Simulation summary

Compound & Case & Method & Remark & Result \\
\hline
InGaZnO$_{4}$ quenched into the amorphous state at 270 K ps⁻¹ & Ga atom (bonded to 4 O and 1 H; to 4 O without the defect; 1.80 Å from the defect) at an O vacancy holding one H (charge +1; as H on metal; the missing O was bonded to 1 In and 2 Zn; nearest metals Zn at 1.8 Å, In at 2.2 Å, Zn at 2.3 Å, In at 2.8 Å and Ga at 3.1 Å) & HSE06 on r2SCAN geometries & such values missed their lab check; a learned potential made the glass; includes a lasting rearrangement of the glass & quadrupole coupling C_Q of ⁷¹Ga -22.6 MHz \\
amorphous Ga2O3 & Ga atom (bonded to 5 O at 1.81 to 2.09 Å), defect-free, quenched sample 3 & r2SCAN with semicore states & such values missed their lab check; a learned potential made the glass & quadrupole coupling C_Q of ⁷¹Ga -25.2 MHz \\
amorphous indium gallium zinc oxide with an atomic ratio of In:Ga:Zn = 1:4:1 & Ga atom (bonded to 5 O; 2.55 Å from the defect) at an O vacancy holding two H (charge +2; as one H on metal and a hydroxyl; the missing O was bonded to 3 Ga; nearest metals Ga at 1.8 Å, Ga at 2.4 Å, Ga at 2.8 Å, Ga at 2.9 Å and Ga at 3.1 Å) & r2SCAN & such values missed their lab check; a learned potential made the glass & quadrupole coupling C_Q of ⁷¹Ga -5.3 MHz; field-gradient asymmetry η 0.88 \\
amorphous gallium zinc oxide with an atomic Ga:Zn ratio of 1:1 & Ga atom (bonded to 4 O; 2.43 Å from the defect) at interstitial H (charge +1; as a hydroxyl; nearest metals Ga at 2.4 Å, Ga at 2.6 Å, Zn at 2.6 Å, Zn at 2.6 Å and Zn at 2.6 Å) & HSE06 on r2SCAN geometries & such values missed their lab check; a learned potential made the glass; includes a lasting rearrangement of the glass & quadrupole coupling C_Q of ⁷¹Ga -15.2 MHz \\
amorphous indium gallium zinc oxide with an atomic ratio of In:Ga:Zn = 10:1:1 & Ga atom (bonded to 5 O; to 4 O without the defect; 3.84 Å from the defect) at interstitial H (charge -1; as H on metal; nearest metals In at 1.8 Å, In at 2.1 Å, In at 2.8 Å, In at 2.8 Å and In at 2.8 Å) & r2SCAN & such values missed their lab check; a learned potential made the glass; usually not the lowest form at this charge & quadrupole coupling C_Q of ⁷¹Ga -13.0 MHz; field-gradient asymmetry η 0.81 \\
amorphous indium gallium zinc oxide with an atomic ratio of In:Ga:Zn = 2:1:2 & Ga atom (bonded to 4 O; 3.71 Å from the defect) at an O vacancy (charge 0; the missing O was bonded to 3 In; nearest metals In at 1.8 Å, In at 1.9 Å, In at 2.5 Å, In at 3.2 Å and Zn at 3.5 Å) & HSE06 on r2SCAN geometries & such values missed their lab check; a learned potential made the glass & quadrupole coupling C_Q of ⁷¹Ga -18.9 MHz \\
amorphous indium gallium zinc oxide with an atomic ratio of In:Ga:Zn = 1:2:1 & Ga atom (bonded to 5 O at 1.85 to 2.04 Å) (the higher in coupling of 2 such), non-defective cell, melt-quench realization 2 & r2SCAN with semicore states & such values missed their lab check; a learned potential made the glass & quadrupole coupling C_Q of ⁷¹Ga 14.0 MHz \\
amorphous In-Ga-Zn oxide (In:Ga:Zn = 4:1:1) & Ga atom (bonded to 4 O at 1.81 to 1.91 Å), defect-free, quenched sample 2 & r2SCAN & such values missed their lab check; a learned potential made the glass & quadrupole coupling C_Q of ⁷¹Ga 17.3 MHz; field-gradient asymmetry η 0.80 \\